Computed values

formula	case	functional	remark	Si 2p3/2 BE (vs. E_vac of the adsorbate-free surface, one-point calibration to experiment) [eV]	Si 2p3/2 CLS relative to the substrate component [eV]
Si(100)-(2×1), with one H on each dimer atom	surface Si atom (bonded to 3 Si, and to Ru of the adsorbate; level with the adsorbate-free surface's top heavy atom) beside the adsorbed product of the step Si-H* + Ru(EtCp)(dmpd) → Si-Ru(EtCp)* + Hdmpd (dmpd = 2,4-dimethylpentadienyl), coverage 0.85 per nm²	PBEsol ΔSCF on r2SCAN+rVV10 geometries	its lab check passed, but had no case like this; the product may have lower forms	103.55	-0.44